DFT results

With MACE-MPA-0 (machine-learned potential), we obtain for a Ta atom occupying a Hf lattice site in HfTe₅ in Cmcm (1 of 6 replaced) (remark: doubtful: it includes the strain energy of another functional's geometry) a substitution energy of 1.5 eV.